Computed values

## Ta2VO6 (P42/mnm), F substituting for O (site 2 of 2), 1 in 24
PBEsol+DMFT results
remark: not the ground state
largest long-lived d-shell local moment in the paramagnetic state: 2.926 μB
instantaneous d-shell moment (maximum over sites): 3.039 μB

## Cu2CrGaO4 (C2/m)
PBEsol+DMFT results
largest long-lived d-shell local moment in the paramagnetic state: 2.915 μB
instantaneous d-shell moment (maximum over sites): 3.058 μB

## intermetallic Co3Ni2 (R-3m), (11-20)-oriented surface, 3.7 Å film
PBEsol+DMFT results
largest long-lived d-shell local moment in the paramagnetic state: 1.425 μB
instantaneous d-shell moment (maximum over sites): 1.822 μB
ratio of the quasiparticle effective mass to the band mass: 3.492

## lithium strontium chromium fluoride (LiSrCrF6) (P312), neutral Sr_i, 27-atom cell
PBEsol+DMFT results
largest long-lived d-shell local moment in the paramagnetic state: 3.933 μB
instantaneous d-shell moment (maximum over sites): 3.960 μB

## titanium iron oxide (TiFeO4) (I-4m2)
PBEsol+DMFT results
largest long-lived d-shell local moment in the paramagnetic state: 3.686 μB
instantaneous d-shell moment (maximum over sites): 3.861 μB

## intermetallic Co2Ni3Al2 (C2/m)
PBEsol+DMFT results
largest long-lived d-shell local moment in the paramagnetic state: 0.656 μB
instantaneous d-shell moment (maximum over sites): 1.532 μB
ratio of the quasiparticle effective mass to the band mass: 1.932

## Co2FeAl (Fm-3m), Ge substituting for Co, 1 in 16
PBEsol+DMFT results
largest long-lived d-shell local moment in the paramagnetic state: 2.545 μB
instantaneous d-shell moment (maximum over sites): 2.758 μB

## 1T-SnS2, Ru_Sn, 1 in 9
PBEsol+DMFT results
largest long-lived d-shell local moment in the paramagnetic state: 1.325 μB
instantaneous d-shell moment (maximum over sites): 1.897 μB

## intermetallic TaFePt2 (I4/mmm), (100)-oriented surface, 3.8 Å film
PBEsol+DMFT results
largest long-lived d-shell local moment in the paramagnetic state: 2.211 μB
instantaneous d-shell moment (maximum over sites): 2.569 μB

## intermetallic TiCr2 (Fd-3m), In_Cr, 1 in 16
PBEsol+DMFT results
largest long-lived d-shell local moment in the paramagnetic state: 0.213 μB
instantaneous d-shell moment (maximum over sites): 2.014 μB

## intermetallic PdAu4Sn (P-1)
PBEsol+DMFT results
largest long-lived d-shell local moment in the paramagnetic state: 0.016 μB
instantaneous d-shell moment (maximum over sites): 0.629 μB
ratio of the quasiparticle effective mass to the band mass: 1.008

## lanthanum nickel oxide (LaNiO3) (R-3c), Si_Ni, 1 in 8
PBEsol+DMFT results
largest long-lived d-shell local moment in the paramagnetic state: 1.689 μB
instantaneous d-shell moment (maximum over sites): 1.792 μB

## lanthanum iron silicide (LaFe2Si) (R3m)
PBEsol+DMFT results
largest long-lived d-shell local moment in the paramagnetic state: 0.921 μB
instantaneous d-shell moment (maximum over sites): 1.965 μB
ratio of the quasiparticle effective mass to the band mass: 2.140

## ordered Hf0.5Ti0.5I3 (P-31m), neutral Va_I, 24-atom cell
PBEsol+DMFT results
largest long-lived d-shell local moment in the paramagnetic state: 1.756 μB
instantaneous d-shell moment (maximum over sites): 2.016 μB

## chromium iodide (CrI3) (P-31m), neutral H_i, 24-atom cell
PBEsol+DMFT results
largest long-lived d-shell local moment in the paramagnetic state: 3.533 μB
instantaneous d-shell moment (maximum over sites): 3.692 μB

## intermetallic Ti4MnCo3 (P4/mmm)
PBEsol+DMFT results
largest long-lived d-shell local moment in the paramagnetic state: 0.353 μB
instantaneous d-shell moment (maximum over sites): 1.795 μB
ratio of the quasiparticle effective mass to the band mass: 1.438